Simulation summary

Task: estimate the r2SCAN meta-GGA result for a Sc–B defect pair (ScGa–BGa) in wurtzite GaN (charge +1, Cs symmetry, local vibrational mode: the highest of 8, mainly a stretch of N-B).
Answer: mode kinetic energy fraction on the defect B 0.66, modal KE fraction (N neighbour, 1.49 Å from defect B) 0.27, fraction of the mode's kinetic energy on an N atom 1.53 Å from the defect's B (larger fraction of 2 such atoms) 0.02, fractional contribution to the mode's kinetic energy from the smaller contributor of 2 nitrogen atoms 1.53 Å from the defect's boron 0.02 and inclination to the c axis of the motion of the boron atom in the defect 14 degrees